Compound & System & Functional & Remark & ²⁷Al C$_{Q}$ [MHz] & N↑ − N↓ in the atom's Voronoi cell [electrons] \\
\hline
θ-Al$_{2}$O$_{3}$ & H–Si defect pair (H$_{\mathrm{i}}$–Si$_{\mathrm{Al}}$), charge +1, spin 1/2, on the Al site with 4 O at a mean 1.77 Å, about C1 symmetry, nucleus: Al with 6 O at 1.86 to 1.99 Å, 4.0 Å from the atom with the most spin & DD-PBE0 on HSE06 geometries & this charge is never the stable one & 3.63 & 0.006 \\
AlN & Li–Ca defect pair (Li$_{\mathrm{Al}}$–Ca$_{\mathrm{Al}}$), charge -2, spin 1/2, about Cs symmetry, nucleus: Al with 4 N at 1.86 to 1.90 Å, 4.5 Å from the atom with the most spin, mean of 2 alike & DD-PBE0 on HSE06 geometries & - & 2.99 & 0.003 \\